DFT results

| Compound | Symmetry | Theory | Result |
|---|---|---|---|
| V₂Ni₂SrO₈ | No. 110 | r2SCAN+U | number of electrons in occupied 3d states per Ni atom 8.2; normalized first moment of the occupied Ni 3d projected density of states about the VBM -2.32 eV; number of electrons in occupied 3d states per V atom 2.9; normalized first moment of the occupied V 3d projected density of states about the VBM -3.34 eV; number of electrons in occupied 2p states per O atom 4.9; normalized first moment of the occupied O 2p projected density of states about the VBM -2.54 eV |
| Ag2InGa6 | C2/m | r²SCAN | abs. cross section per particle volume (small sphere in water, 400–700 nm) 6.1 μm²/μm³; abs. cross section per particle volume (small sphere in water, 700–1350 nm) 2.1 μm²/μm³ |